DFT results

Within PET-OMAD-S (machine-learned potential), the yttrium indium selenide Y2In2Se [C2/m] is found to have a volume per atom of 24.9 Å^3/atom.
AlB4N5 [I-4m2] (-0.75% biaxial strain in the (001) plane) was studied in TPSS, where its energy relative to the unstrained structure equals 1.851 meV atom⁻¹ and its average in-plane stress (tensile positive) equals -5.455 GPa.